{"compound": "Al3Ni", "space_group": "Pnma, No. 62", "system": "randomly distributed Ni vacancies, 25% of Ni sites, equivalent to 6.2 per 100 total lattice sites", "method": "DFT-PBEsol", "shortest distance from Ni to the nearest Ni [Å]": 3.58, "shortest distance from Ni to the nearest Al [Å]": 2.35, "shortest distance from Al to the nearest Al [Å]": 2.61}